Computed values

monoclinic Ca2Pt2Cu [C2/c, no. 15] / r2SCAN / Fermi-level density of states: 0.32 per eV per atom
tetragonal Cu3SiS4 [I-42m, no. 121] / r2SCAN / bandwidth of hyperbolic dispersion: 0.00 eV / mean imaginary part of the interband dielectric function from 800 to 2500 nm: 4.6
monoclinic PtGeSe4 [C2/m, no. 12] / r2SCAN+rVV10 / Bader partial charge averaged over Pt sites: 0.19 e / Bader partial charge averaged over Ge sites: 1.02 e / Bader partial charge averaged over Se sites: -0.30 e
orthorhombic BaErAgTe3 [Cmcm, no. 63] / r2SCAN+rVV10 shifted to the HSE06 gap / refractive index along the a axis at 589 nm: 3.18 / refractive index along the b axis at 589 nm: 3.17 / n_c(589 nm): 3.20
monoclinic SrLaCuGaO5 [Cc, no. 9] / r2SCAN shifted to the HSE06 gap / lowest photon energy with direct absorption coefficient α_dir ≥ 1 μm⁻¹: 3.74 eV / calculated blueshift of the absorption onset from the bandgap: 0.71 eV / lowest photon energy with direct absorption coefficient α_dir ≥ 10 μm⁻¹: 3.84 eV / absorption coefficient at 589 nm from direct transitions: 0.00 per μm / theoretical maximum power conversion efficiency of a 0.5 μm thick solar cell from direct absorption: 0.3 %
monoclinic Dy5Rh2O12 [C2/m, no. 12] / r2SCAN (remark: 4f levels left out) / total moment (4f moments not included): 3 μB per formula unit / μ₀M (excl. 4f moments): 0.14 T / percentage spin polarisation at E_F without 4f moments: -100
orthorhombic Na2Pb2InBr7 [Imm2, no. 44] / r2SCAN+rVV10 / m_e* along a: 0.12 m_e / electron effective mass along the c axis: 0.80 m_e
monoclinic C6H6NO6PZn [P2_1/m, no. 11] / r2SCAN+rVV10 / zz component of the N electric-field-gradient tensor in its principal axis system: -7.75 ×10²¹ V/m² / asymmetry parameter η of the N EFG tensor: 0.25 / abs(C_Q) for N: 3.83 MHz / highest nuclear quadrupole resonance frequency of nitrogen: 3.11 MHz / zz component of the Zn electric-field-gradient tensor in its principal axis system: 1.97 ×10²¹ V/m² / asymmetry parameter η of the Zn EFG tensor: 0.97
RaMg2Bi2 [P-3m1] / r2SCAN shifted to the HSE06 gap+SOC / calculated blueshift of the absorption onset from the bandgap: 0.27 eV / lowest photon energy with direct absorption coefficient α_dir ≥ 10 μm⁻¹: 1.53 eV / absorption coefficient at 589 nm from direct transitions: 22 per μm / theoretical maximum power conversion efficiency of a 0.5 μm thick solar cell from direct absorption: 3.8 %
tetragonal CaLa2CBi [P4/mmm, no. 123] / r2SCAN+rVV10 / bare plasma frequency ω_pl: 3.03 eV / RMS Fermi velocity: 4.49 ×10⁵ m/s / product of resistivity and mean free path: 24.7 ×10⁻¹⁶ Ω m² / lowest plasma frequency ω_p: 2.87 eV / ħω_p (max): 3.34 eV / product of bulk resistivity and mean free path (ρ_0λ) along the optimal axis: 22.5 ×10⁻¹⁶ Ω m²
tetragonal SrMn2V2O8 [I4_1cd, no. 110] / r2SCAN+U / bulk modulus: 82 GPa
orthorhombic Ca2PdF6 [Cmce, no. 64] / r2SCAN / m_e* along a: 27 m_e
monoclinic Sc5HfSb6 [C2/m, no. 12] / r2SCAN+rVV10 / N(E_F) with SOC: 0.24 per eV per atom
triclinic P2S7 [P-1, no. 2] / r2SCAN+rVV10 / bulk modulus: 13 GPa
orthorhombic Zr3Rh2Cu [Cmmm, no. 65] / r2SCAN / volume-normalized absorption cross section of a small nanosphere in water (400–700 nm): 20 μm²/μm³ / volume-normalized absorption cross section of a small nanosphere in water (700–1350 nm): 4.5 μm²/μm³
Ca2MnGaS5 [Cmc21] / r2SCAN / centre of gravity of the occupied S 3p states with respect to the top of the valence band: -2.71 eV